Simulation summary

Task: estimate the PET-OMat-S (machine-learned potential) result for Sr2Ag2PtO2Se2 (space group I4/mmm).
Answer: average volume per atom 20 Å3/atom

Task: estimate the hybrid DFT (HSE06) result for AlScRb2F4Cl4 (space group #139).
Answer: heat of formation -2.9 eV atom⁻¹